Computed values

| compound | space group | case | theory | remark | result |
|---|---|---|---|---|---|
| CsKAg4Cl4IBr | Pm | neutral H interstitial, 24-atom cell | r2SCAN+D3(BJ) | doubtful | calculated largest energy gap near the Fermi level 1.373 eV |
| YGe2NbO8 | I-4 | indium-for-germanium substitution (InGe) (site 1 of 2), site fraction 1/4 | DFT (PBE) | doubtful: it includes the strain energy of another functional's geometry | substitution energy 1.3 eV |
| AlInGaN3 | C2/m | (100) surface plane, 7.5 Å thick film | DFT (r2SCAN) | - | valence band maximum below the vacuum level 6.5 eV |
| ScCl3 | R-3 | 2D sheet, 2L | r2SCAN+D3(BJ) | doubtful | directionally averaged hole effective mass (harmonic mean) 1.267 m_e |
| SnGe2SeTe2 | P3m1 | neutral Ge vacancy (next to 6 Te), 24-atom cell, from the pure elements | PET-MAD-S 1.6 (machine-learned potential) | doubtful: it includes the strain energy of another functional's geometry | formation enthalpy 0.1 eV |
| Sr3P4 | Fdd2 | (010) surface plane, 12.9 Å thick film | PBE+D3(BJ) | - | valence band maximum below the vacuum level 3.2 eV |
| GeSc2Te4 | I-4m2 | (100) surface plane, 8.9 Å thick film | DFT (PBEsol) | doubtful: it includes the strain energy of another functional's geometry | surface energy 0.4 J/m^2 |
| WTaTe4 | Cm | 2D sheet, 1-layer-thick film | PBE+D3(BJ) | - | vacuum work function 4.9 eV |
| Al4CuPt | I422 | - | DFT (PBE) | - | volume 16 A^3/atom |
| HfZrNbN3 | Imm2 | (010) surface, 4.5 Å film | DFT (r2SCAN) | doubtful | D(E) averaged from about 0.2 eV below to about 0.2 eV above EF 0.416 states/eV per atom |
| VSnS4 | P2/m | - | PBE+D3(BJ) | - | unit-cell edge length a 5.420 Å; cell length b 3.443 Å; c 6.266 Å; mass density 4.232 g/cm3; mean nearest-neighbour distance 2.408 Å; lattice parameter β (conventional cell) 90.73 deg |
| Au4In4Sn3Sb | Pm | - | DFT (r2SCAN) | - | formation energy per atom -0.2 eV per atom |